NaMnCl₄ [C2/c, monoclinic] / r2SCAN+U+rVV10 / nearest neighbours (Mn–Cl) 2.29 Å / nearest neighbours (Na–Cl) 2.74 Å
Rb₃Tl₃CrCl₈ [C2/m, monoclinic] / r2SCAN+U+rVV10 / nearest neighbours (Cr–Cl) 2.44 Å / nearest neighbours (Tl–Cl) 3.15 Å / nearest neighbours (Rb–Cl) 3.19 Å
Cu₂GeSe₂S [Cmc2₁, orthorhombic] / r²SCAN / nearest neighbours (Cu–S) 2.26 Å / nearest neighbours (Ge–S) 2.33 Å / nearest neighbours (Ge–Se) 2.35 Å
La₄RuBi₂ [I4/mmm, tetragonal] / r2SCAN+rVV10 / nearest neighbours (La–Ru) 2.58 Å / nearest neighbours (La–Bi) 3.31 Å
Ba₂GdGaS₅ [P-1, triclinic] / r2SCAN+rVV10 / nearest neighbours (Ga–S) 2.22 Å / nearest neighbours (Gd–S) 2.70 Å / nearest neighbours (Ba–S) 3.11 Å
MnTi2Te4 [C2/m] / r²SCAN / nearest neighbours (Ti–Te) 2.74 Å / nearest neighbours (Mn–Te) 2.82 Å
type-V clathrate Si / r²SCAN / nearest neighbours (Si–Si) 2.32 Å
Ca₂Rh₂B [C2/c, monoclinic] / r²SCAN / nearest neighbours (Rh–B) 2.10 Å / nearest neighbours (Ca–Rh) 2.83 Å
TiTa₂Fe₈Al [P3m1, trigonal] / r²SCAN / nearest neighbours (Fe–Fe) 2.37 Å / nearest neighbours (Fe–Al) 2.78 Å / nearest neighbours (Ta–Fe) 2.78 Å / nearest neighbours (Ti–Fe) 2.79 Å
LaY₂Ru₂ [P4/mbm, tetragonal] / r²SCAN / nearest neighbours (Y–Ru) 2.89 Å / nearest neighbours (La–Ru) 3.04 Å
Ba₂Ag₃AuSb₄ [P-4m2, tetragonal] / r2SCAN+rVV10 / nearest neighbours (Ag–Sb) 2.72 Å / nearest neighbours (Au–Sb) 2.83 Å / nearest neighbours (Ba–Sb) 3.66 Å
C₁₄H₂₂I₂N₂O₄PtS₂ [P-1, triclinic] / r2SCAN+rVV10 / nearest neighbours (Pt–I) 2.62 Å
Sr₂InNbO₆ [Fm-3m, cubic] / r²SCAN / nearest neighbours (Nb–O) 1.97 Å / nearest neighbours (In–O) 2.12 Å / nearest neighbours (Sr–O) 2.89 Å
KHgMn₂Cl₈ [P-1, triclinic] / r2SCAN+U+rVV10 / nearest neighbours (Mn–Cl) 2.36 Å / nearest neighbours (Hg–Cl) 2.58 Å / nearest neighbours (K–Cl) 2.99 Å
Sr₃Pd₈Pt [R-3m, rhombohedral] / r²SCAN / nearest neighbours (Pd–Pd) 2.71 Å / nearest neighbours (Pd–Pt) 2.74 Å / nearest neighbours (Sr–Pd) 3.13 Å
Cs₂RbLaCl₆ [C2/m, monoclinic] / r2SCAN+rVV10 / nearest neighbours (La–Cl) 2.78 Å / nearest neighbours (Rb–Cl) 3.16 Å / nearest neighbours (Cs–Cl) 3.46 Å
MnNiSi₂ [Cm, monoclinic] / r²SCAN / nearest neighbours (Mn–Si) 2.35 Å / nearest neighbours (Ni–Si) 2.36 Å
Pt₂ZnGa₄ [R-3m, rhombohedral] / r²SCAN / nearest neighbours (Pt–Zn) 2.53 Å / nearest neighbours (Pt–Ga) 2.54 Å
PaPdP₂ [I4/mmm, tetragonal] / r²SCAN / nearest neighbours (Pd–P) 2.57 Å / nearest neighbours (P–P) 2.76 Å / nearest neighbours (Pa–P) 2.84 Å
Pu₃CSb [Pm-3m, cubic] / r²SCAN / nearest neighbours (Pu–C) 2.46 Å / nearest neighbours (Pu–Sb) 3.48 Å
Mg2Cu3 [Cmce] / r²SCAN / nearest neighbours (Cu–Cu) 2.38 Å / nearest neighbours (Mg–Cu) 2.68 Å
BaAg₂BiSb [P4/nmm, tetragonal] / r2SCAN+rVV10 / nearest neighbours (Ag–Sb) 2.70 Å / nearest neighbours (Ag–Bi) 2.97 Å / nearest neighbours (Ba–Sb) 3.63 Å
C₁₄H₁₄Br₂O₂Se [P-1, triclinic] / r2SCAN+rVV10 / nearest neighbours (C–H) 1.08 Å / nearest neighbours (C–O) 1.34 Å / nearest neighbours (C–C) 1.38 Å / nearest neighbours (C–Se) 1.92 Å / nearest neighbours (Se–Br) 2.60 Å
MgZn₂In [Amm2, orthorhombic] / r²SCAN / nearest neighbours (Zn–Zn) 2.54 Å / nearest neighbours (Zn–In) 2.75 Å / nearest neighbours (Mg–Zn) 2.79 Å
Y₃Ni₄In₂ [C2/m, monoclinic] / r²SCAN / nearest neighbours (Ni–Ni) 2.40 Å / nearest neighbours (Ni–In) 2.56 Å / nearest neighbours (Y–Ni) 2.79 Å
Sc₄PTe₂S [P2/m, monoclinic] / r²SCAN / nearest neighbours (Sc–P) 2.59 Å / nearest neighbours (Sc–S) 2.63 Å / nearest neighbours (Sc–Te) 2.96 Å
RbSeS₄ [P-1, triclinic] / r2SCAN+rVV10 / nearest neighbours (S–S) 2.05 Å / nearest neighbours (Se–S) 2.19 Å / nearest neighbours (Rb–S) 3.34 Å
ScGeSe [P4/nmm, tetragonal] / r²SCAN / nearest neighbours (Ge–Ge) 2.62 Å / nearest neighbours (Sc–Se) 2.74 Å
NaAmMo₂O₈ [I-4, tetragonal] / r²SCAN / nearest neighbours (Mo–O) 1.78 Å / nearest neighbours (Am–O) 2.43 Å / nearest neighbours (Na–O) 2.48 Å
BaLa2CuS5 [I4/mcm] / r²SCAN / nearest neighbours (Cu–S) 2.26 Å / nearest neighbours (La–S) 2.84 Å / nearest neighbours (Ba–S) 3.40 Å
Na₃SiO₃(OH)·H₂O [P2₁/c, monoclinic] / r²SCAN / nearest neighbours (H–O) 0.99 Å / nearest neighbours (Si–O) 1.61 Å / nearest neighbours (Na–O) 2.29 Å
CaNi₃Si₂ [C2/m, monoclinic] / r²SCAN / nearest neighbours (Ni–Si) 2.23 Å / nearest neighbours (Ca–Si) 3.04 Å